Calculated properties

| Crystal | System | Theory | Remark | Result |
|---|---|---|---|---|
| aqueous-phase Si–N bond breaking by HF in silicon nitride modeled by the Si(NH2)2F-NHSiH3 cluster | associative pathway, 3 additional explicit waters, etchant concentration 1 mol/L | ωB97M-V/SMD//B3LYP-D4 | this method missed its lab check; in ωB97M-V/SMD it lies below a neighboring minimum, so is no barrier from that side | ΔG_TS4 relative to the sum of the isolated reactants (H transfer, T = 25 °C) -41.2 kJ/mol |
| Si–N bond cleavage by aqueous OH⁻ in the silicon nitride cluster model Si(NH2)(OH)2-N(SiH3)2 | associative pathway, 3 additional explicit waters, etchant concentration 1 mol/L | LC-ωPBE-D3(BJ)/SMD//B3LYP-D4 | this method missed its lab check | free energy of the Si–N bond-breaking transition state TS4 relative to the isolated reactants at 25 °C 54.4 kJ/mol; Gibbs energy ΔG of the post-reactive complex relative to the reactants at infinite separation (25 °C) -14.6 kJ/mol |
| the aqueous cleavage of the Si-N bond of Si(NH2)2(OH)-NHSiH3 (a cluster model of silicon nitride) by water (helped by acetic acid) | 3 further explicit waters, etchant at 1 mol/L, associative path | r2SCAN-D4/SMD//B3LYP-D4 | this method missed its lab check | G(TS4) − G(separated reactants) for Si–O bond formation at 25 °C -14.2 kJ/mol; Gibbs free energy of the fourth intermediate (adduct) relative to the separated reactants at 25 °C -20.9 kJ/mol; G_rel of the 5th intermediate (adduct, T = 25 °C, referenced to separated reactants) -24.5 kJ/mol; Gibbs energy of the sixth transition state relative to the separated reactants (2 H transfers, 25 °C) -14.9 kJ/mol; Gibbs energy at 25 °C of the sixth reaction intermediate (adduct) minus that of the separated reactants -47.9 kJ/mol; Gibbs energy of the seventh transition state relative to the separated reactants (Si-N breaks, 25 °C) -34.7 kJ/mol |
| aqueous-phase silicon–nitrogen bond cleavage by HF with participation of H3O⁺ in hydrogen-rich nitride or polysilazane modeled as the SiH2(NH2)–NHSiH3 cluster | 3 additional explicit water molecules, 1 M preassociated etchant, associative pathway | ωB97M-V/C-PCM//B3LYP-D4 | this method missed its lab check; in ωB97M-V/SMD it lies below a neighboring minimum, so is no barrier from that side | ΔG_TS4 relative to the sum of the isolated reactants (H transfer, T = 25 °C) -79.2 kJ/mol |
| Si–N bond cleavage by aqueous HF2⁻ in the silicon nitride cluster model Si(NH2)(OH)2-N(SiH3)2 | associative pathway, 3 additional explicit waters, etchant concentration 1 mol/L | ωB97M-V/SMD//B3LYP-D4 | this method missed its lab check | free energy of the Si–N bond-breaking transition state TS4 relative to the isolated reactants at 25 °C 36.1 kJ/mol; Gibbs energy ΔG of the post-reactive complex relative to the reactants at infinite separation (25 °C) -50.3 kJ/mol |
| the aqueous cleavage of the Si-N bond of Si(NH2)F2-N(SiH3)2 (a cluster model of silicon nitride) by H3PO4 | 3 further explicit waters, etchant at 1 mol/L, associative path | r2SCAN-D4/SMD//B3LYP-D4 | this method missed its lab check | ΔG_TS4 relative to the sum of the isolated reactants (H transfer, T = 25 °C) -28.4 kJ/mol; Gibbs free energy of the fourth intermediate (adduct) relative to the separated reactants at 25 °C -32.3 kJ/mol; free energy ΔG at 25 °C of transition state 5 (transfer of hydrogen) relative to the free reactants -27.7 kJ/mol; G_rel of the 5th intermediate (adduct, T = 25 °C, referenced to separated reactants) -38.2 kJ/mol; relative free energy of TS6 (Si-N scission, 25 °C, isolated reactants = 0) -22.8 kJ/mol; Gibbs energy ΔG of the post-reactive complex relative to the reactants at infinite separation (25 °C) -56.4 kJ/mol |
| Si–N bond cleavage in Si(NH2)3-NHSi(OH)3 (silicon nitride cluster model) via acid hydrolysis with aqueous H3O⁺ | associative pathway, 3 additional explicit waters, etchant concentration 1 mol/L | PBE0-D3(BJ)/SMD//B3LYP-D4 | this method missed its lab check | Gibbs free energy change at 25 °C from the separated reactants to transition state 4 (in which 3 H transfers occur) -20.4 kJ/mol; Gibbs free energy of the fourth intermediate (adduct) relative to the separated reactants at 25 °C -51.6 kJ/mol; free energy ΔG at 25 °C of transition state 5 (transfer of hydrogen) relative to the free reactants -47.1 kJ/mol; G_rel of the 5th intermediate (adduct, T = 25 °C, referenced to separated reactants) -50.2 kJ/mol; relative free energy of TS6 (Si-N scission, 25 °C, isolated reactants = 0) -31.6 kJ/mol; Gibbs energy ΔG of the post-reactive complex relative to the reactants at infinite separation (25 °C) -126.4 kJ/mol |
| cleavage of the Si–O bond of the borosilicate glass model cluster SiF3-OB(OH)3⁻ by aqueous H3PO4 | associative pathway, 3 additional explicit waters, etchant concentration 1 mol/L | ωB97M-V/SMD//B3LYP-D4 | this method missed its lab check; in ωB97M-V/SMD it lies below a neighboring minimum, so is no barrier from that side | Gibbs free energy change at 25 °C from the separated reactants to transition state 4 (in which 2 H transfers occur) 5.0 kJ/mol |
| Si-O bond breaking by H2F3⁻(aq) in SiO2 modeled as a Si(OH)F2-OSiH3 cluster | associative pathway, 3 additional explicit waters, etchant concentration 1 mol/L | PBE0-D3(BJ)/SMD//B3LYP-D4 | this method missed its lab check; in ωB97M-V/SMD it lies below a neighboring minimum, so is no barrier from that side | ΔG_TS4 relative to the sum of the isolated reactants (H transfer, T = 25 °C) -11.0 kJ/mol |
| the aqueous cleavage of the Si-O bond of Si(OSiH3)2F-OSiH3 (a cluster model of SiO2) by NH3 | 3 further explicit waters, etchant at 1 mol/L, associative path | ωB97M-V/SMD//B3LYP-D4 | this method missed its lab check; the vibrations don't confirm a saddle | free energy of the Si–O bond-breaking transition state TS4 relative to the isolated reactants at 25 °C 69.7 kJ/mol |
| the aqueous cleavage of the Si-O bond of Si(OH)3-OGa(OH)2(H2O) (a cluster model of a silicate of Ga) by water (helped by H3PO4) | 3 further explicit waters, etchant at 1 mol/L, associative path | ωB97M-V/SMD//B3LYP-D4 | this method missed its lab check; includes the metal's uptake of water; the metal may hold too few waters; forms with a further bridge, which can be much lower, were left out | free energy of the Si–O bond-breaking transition state TS4 relative to the isolated reactants at 25 °C 52.4 kJ/mol; Gibbs energy ΔG of the post-reactive complex relative to the reactants at infinite separation (25 °C) 0.0 kJ/mol |
| Si-Ge bond breaking by HF2⁻(aq) in SiGe modeled as a Si(GeH3)F2-GeH3 cluster | associative pathway, 3 additional explicit waters, etchant concentration 1 mol/L | r2SCAN-D4/SMD//B3LYP-D4 | this method missed its lab check | ΔG_TS4 relative to the sum of the isolated reactants (H transfer, T = 25 °C) -6.2 kJ/mol; Gibbs energy ΔG of the post-reactive complex relative to the reactants at infinite separation (25 °C) -116.4 kJ/mol |
| the aqueous cleavage of the Si-N bond of Si(NH2)3-NHSiH3 (a cluster model of silicon nitride) by H2SO4 | 3 further explicit waters, etchant at 1 mol/L, its parts already together, associative path | ωB97M-V/C-PCM//B3LYP-D4 | this method missed its lab check | G(TS4) − G(separated reactants) for Si–O bond formation at 25 °C -69.8 kJ/mol; Gibbs free energy of the fourth intermediate (adduct) relative to the separated reactants at 25 °C -135.9 kJ/mol; G_rel of the 5th intermediate (adduct, T = 25 °C, referenced to separated reactants) -75.2 kJ/mol; Gibbs energy at 25 °C of the sixth reaction intermediate (adduct) minus that of the separated reactants -92.1 kJ/mol; Gibbs energy of the seventh transition state relative to the separated reactants (Si-N breaks, 25 °C) -81.5 kJ/mol; Gibbs energy ΔG of the post-reactive complex relative to the reactants at infinite separation (25 °C) -122.8 kJ/mol |
| the aqueous cleavage of the Ge-O bond of GeF3-OSiH3 (a cluster model of SiGe's oxide) by OH⁻ | 3 further explicit waters, etchant at 1 mol/L, associative path | ωB97M-V/C-PCM//B3LYP-D4 | this method missed its lab check | free energy of the Ge–O bond-breaking transition state TS4 relative to the isolated reactants at 25 °C -111.2 kJ/mol; Gibbs energy ΔG of the post-reactive complex relative to the reactants at infinite separation (25 °C) -124.7 kJ/mol |
| aqueous-phase reaction of HF, aided by H3O⁺, with the silicon nitride model compound Si(NH2)2(OH)-NHSiH3 to break the Si–N bond | 3 additional explicit water molecules, 1 M preassociated etchant, associative pathway | r2SCAN-D4/SMD//B3LYP-D4 | this method missed its lab check | Gibbs free energy change at 25 °C from the separated reactants to transition state 4 (in which 3 H transfers occur) -85.0 kJ/mol; Gibbs free energy of the fourth intermediate (adduct) relative to the separated reactants at 25 °C -132.2 kJ/mol; G_rel of the 5th TS (Si-N bond scission, T = 25 °C, referenced to separated reactants) -107.8 kJ/mol; Gibbs energy ΔG of the post-reactive complex relative to the reactants at infinite separation (25 °C) -146.9 kJ/mol |
| Si–O bond-breaking step in the wet etching of SiO2 (modeled by the SiF3-OSiH3 cluster) by aqueous HO2⁻ with retention of the etchant's O–O bond | associative pathway, 3 additional explicit waters, etchant concentration 1 mol/L | LC-ωPBE-D3(BJ)/SMD//B3LYP-D4 | this method missed its lab check | Gibbs free energy change at 25 °C from the separated reactants to transition state 4 (in which 3 H transfers occur) -14.1 kJ/mol; Gibbs free energy of the fourth intermediate (adduct) relative to the separated reactants at 25 °C -26.4 kJ/mol; Gibbs energy ΔG of the post-reactive complex relative to the reactants at infinite separation (25 °C) -45.0 kJ/mol |
| aqueous-phase Si–N bond cleavage by H2O, assisted by H3PO4, at the Si(NH2)2-NH linkage of the ring Si(NH2)2NH(SiH2NH)2 (cluster model of silicon nitride) | associative pathway, 3 additional explicit waters, etchant concentration 1 mol/L | ωB97M-V/C-PCM//B3LYP-D4 | this method missed its lab check | ΔG_TS4 relative to the sum of the isolated reactants (H transfer, T = 25 °C) 6.4 kJ/mol; Gibbs free energy of the fourth intermediate (adduct) relative to the separated reactants at 25 °C -14.8 kJ/mol; G_rel of the 5th TS (Si-N bond scission, T = 25 °C, referenced to separated reactants) -10.0 kJ/mol; Gibbs energy ΔG of the post-reactive complex relative to the reactants at infinite separation (25 °C) -69.2 kJ/mol |
| the aqueous cleavage of the Sb-O bond of Sb(OH)2-OSb(OH)2 (a cluster model of the native oxide of a III-V compound of Sb) by water | 3 further explicit waters, in pure water, associative path | PBE0-D3(BJ)/SMD//B3LYP-D4 | this method missed its lab check; no saddle was found, so a constrained structure stands in for it | free energy of the Sb–O bond-breaking transition state TS4 relative to the isolated reactants at 25 °C 20.4 kJ/mol |
| Si-O bond breaking by HF + H3O⁺ (aqueous, SiO_xN_y cluster model Si(NHSiH3)2(OH)-OSiH3) | 3 additional explicit water molecules, 1 M preassociated etchant, associative pathway | r2SCAN-D4/SMD//B3LYP-D4 | this method missed its lab check; in ωB97M-V/SMD it lies below a neighboring minimum, so is no barrier from that side | Gibbs free energy change at 25 °C from the separated reactants to transition state 4 (in which 2 H transfers occur) -6.8 kJ/mol |
| Si–O bond cleavage in SiF3-OSi(OSiH3)3 (a cluster model of SiO2) by F⁻ in aqueous solution | associative pathway, 3 additional explicit waters, etchant concentration 1 mol/L | ωB97M-V/SMD//B3LYP-D4 | this method missed its lab check | free energy of the Si–O bond-breaking transition state TS4 relative to the isolated reactants at 25 °C -9.2 kJ/mol; Gibbs energy ΔG of the post-reactive complex relative to the reactants at infinite separation (25 °C) -33.1 kJ/mol |
| the aqueous cleavage of the Si-N bond of SiF3-NHSiH3 (a cluster model of silicon nitride) by NH2OH (by its O) | 3 further explicit waters, etchant at 1 mol/L, associative path | LC-ωPBE-D3(BJ)/SMD//B3LYP-D4 | this method missed its lab check | ΔG_TS4 relative to the sum of the isolated reactants (H transfer, T = 25 °C) 6.7 kJ/mol; Gibbs free energy of the fourth intermediate (adduct) relative to the separated reactants at 25 °C -20.6 kJ/mol; G_rel of the 5th intermediate (adduct, T = 25 °C, referenced to separated reactants) -46.8 kJ/mol; relative free energy of TS6 (Si-N scission, 25 °C, isolated reactants = 0) -22.0 kJ/mol; Gibbs energy ΔG of the post-reactive complex relative to the reactants at infinite separation (25 °C) -42.9 kJ/mol |
| the aqueous cleavage of the Ge-N bond of Ge(OH)3-NHGe(OH)3 (a cluster model of the oxidised surface of a nitride of Ge) by OH⁻ | 3 further explicit waters, etchant at 1 mol/L, associative path | PBE0-D3(BJ)/SMD//B3LYP-D4 | this method missed its lab check; in ωB97M-V/SMD it lies below a neighboring minimum, so is no barrier from that side | free energy of the Ge–N bond-breaking transition state TS4 relative to the isolated reactants at 25 °C -4.0 kJ/mol |
| the aqueous cleavage of the Si-N bond of Si(NH2)2(OH)-N(SiH3)2 (a cluster model of silicon nitride) by water (helped by H3PO4) | 3 further explicit waters, etchant at 1 mol/L, associative path | PBE0-D3(BJ)/SMD//B3LYP-D4 | this method missed its lab check; in ωB97M-V/SMD it lies below a neighboring minimum, so is no barrier from that side | ΔG_TS4 relative to the sum of the isolated reactants (H transfer, T = 25 °C) -58.7 kJ/mol; Gibbs energy of the seventh transition state relative to the separated reactants (H transfer, 25 °C) -9.2 kJ/mol |
| the aqueous cleavage of the Si-O bond of SiF3-OB(OH)2 (a cluster model of borosilicate glass) by HF | 3 further explicit waters, etchant at 1 mol/L, associative path | ωB97M-V/SMD//B3LYP-D4 | this method missed its lab check | free energy of the Si–O bond-breaking transition state TS4 relative to the isolated reactants at 25 °C 8.3 kJ/mol; Gibbs energy ΔG of the post-reactive complex relative to the reactants at infinite separation (25 °C) -15.1 kJ/mol |
| ethylenediamine-mediated aqueous Si–N bond hydrolysis in the SiF3-NHSiH3 cluster model of SiN_x | associative pathway, 3 additional explicit waters, etchant concentration 1 mol/L | ωB97M-V/C-PCM//B3LYP-D4 | this method missed its lab check; in ωB97M-V/SMD it lies below a neighboring minimum, so is no barrier from that side | ΔG_TS4 relative to the sum of the isolated reactants (H transfer, T = 25 °C) -15.8 kJ/mol; G_rel of the 5th TS (Si-N bond scission, T = 25 °C, referenced to separated reactants) -12.5 kJ/mol |
| Ge–Si bond cleavage in GeHF2-SiH3 (a cluster model of SiGe) by F⁻ in aqueous solution | associative pathway, 3 additional explicit waters, etchant concentration 1 mol/L | DLPNO-CCSD(T)/CBS//B3LYP-D4 plus ωB97M-V/SMD solvation | this method missed its lab check | Gibbs free energy change at 25 °C from the separated reactants to transition state 4 (in which 2 H transfers occur) 154.2 kJ/mol; Gibbs energy ΔG of the post-reactive complex relative to the reactants at infinite separation (25 °C) -14.2 kJ/mol |
| the aqueous cleavage of the Si-N bond of SiH(NH2)2-NHSiH3 (a cluster model of hydrogen-rich nitride or polysilazane) by water (helped by H3PO4) | 3 further explicit waters, etchant at 1 mol/L, associative path | r2SCAN-D4/SMD//B3LYP-D4 | this method missed its lab check; in ωB97M-V/SMD it lies below a neighboring minimum, so is no barrier from that side | ΔG_TS4 relative to the sum of the isolated reactants (H transfer, T = 25 °C) -56.0 kJ/mol; Gibbs energy of the sixth transition state relative to the separated reactants (H transfer, 25 °C) -40.5 kJ/mol; Gibbs energy of the seventh transition state relative to the separated reactants (H transfer, 25 °C) -32.1 kJ/mol |
| the aqueous oxidation of the Ge-Si bond of Ge(SiH3)(OH)2-SiH3 (a cluster model of SiGe) by H2O2 with F⁻ | 3 further explicit waters, etchant at 1 mol/L, its parts already together, multistep oxidation | PBE0-D3(BJ)/SMD//B3LYP-D4 | this method missed its lab check | Gibbs energy of the fourth transition state relative to the separated reactants (Ge-O forms, O-O breaks and 2 H transfers, 25 °C) 67.1 kJ/mol; Gibbs energy ΔG of the post-reactive complex relative to the reactants at infinite separation (25 °C) -435.7 kJ/mol |
| the aqueous cleavage of the Si-N bond of Si(NH2)F2-N(SiH3)2 (a cluster model of silicon nitride) by acid hydrolysis with H3O⁺ | 3 further explicit waters, etchant at 1 mol/L, associative path | LC-ωPBE-D3(BJ)/SMD//B3LYP-D4 | this method missed its lab check | free energy of the Si–N bond-breaking transition state TS4 relative to the isolated reactants at 25 °C 22.3 kJ/mol; Gibbs energy ΔG of the post-reactive complex relative to the reactants at infinite separation (25 °C) -48.7 kJ/mol |
| aqueous cleavage of the Ti-N bond of Ti(OOH)(OH)2-NHTi(OH)3 (a cluster model of titanium nitride in peroxide) by HO2⁻ (keeping its O-O bond) | 3 additional explicit waters, etchant concentration 1 mol/L, via initial coordination of the entering group to the metal | r2SCAN-D4/SMD//B3LYP-D4 | this method missed its lab check; includes the metal's uptake of water; the metal may hold too few waters; forms with a further bridge, which can be much lower, were left out | free energy of the Ti–N bond-breaking transition state TS4 relative to the isolated reactants at 25 °C -51.2 kJ/mol; Gibbs energy ΔG of the post-reactive complex relative to the reactants at infinite separation (25 °C) -126.9 kJ/mol |
| splitting of GeF3-OSiH3 (model cluster for the oxide of SiGe) at its Ge–O bond by HF together with H3O⁺ in aqueous medium | 3 additional explicit water molecules, 1 M preassociated etchant, associative pathway | ωB97M-V/SMD//B3LYP-D4 | this method missed its lab check; the vibrations don't confirm a saddle | free energy of the Ge–O bond-breaking transition state TS4 relative to the isolated reactants at 25 °C 7.7 kJ/mol |
| the aqueous cleavage of the Si-N bond of SiH2(NH2)-NHSiH3 (a cluster model of hydrogen-rich nitride or polysilazane) by water | 3 further explicit waters, in pure water, associative path | LC-ωPBE-D3(BJ)/SMD//B3LYP-D4 | this method missed its lab check; no saddle was found, so a constrained structure stands in for it | free energy of the Si–N bond-breaking transition state TS4 relative to the isolated reactants at 25 °C 8.7 kJ/mol |